Calculated properties

When an O atom (bonded to 2 In and 1 Ga; 3.19 Å from the defect) at an O vacancy (charge 0; the missing O was bonded to 3 In and 1 Ga; nearest metals In at 1.6 Å, In at 2.2 Å, In at 2.5 Å, Ga at 2.6 Å and Zn at 3.4 Å) in low-density amorphous InGaZnO₄ (4.75 g/cm³) is calculated with LAK on r²SCAN geometries (remark: such values missed their lab check; a learned potential made the glass), the ¹⁷O quadrupolar coupling constant C_Q is 4.47 MHz.